We ran r²SCAN+rVV10 on C14H12Br2HgN2O4 (C2/c) and found that its average Bader volume of N is 13.7 Å3, its average Bader volume of H is 6.4 Å3, its average Bader volume of Hg is 23.8 Å3, its average Bader volume of C is 9.0 Å3, its average Bader volume of O is 15.7 Å3 and its average Bader volume of Br is 38.4 Å3.
We ran r²SCAN+rVV10 on BiCa4As2 (I-42d) and found that its n(Bi 6s) per atom summed over filled states is 1.8, its normalized first moment of the occupied Bi 6s projected density of states about E_F is -10.00 eV, its n(Bi 6p) per atom summed over filled states is 4.7, its normalized first moment of the occupied Bi 6p projected density of states about E_F is -1.26 eV, its n(As 4s) per atom summed over filled states is 1.8 and its normalized first moment of the occupied As 4s projected density of states about E_F is -9.47 eV.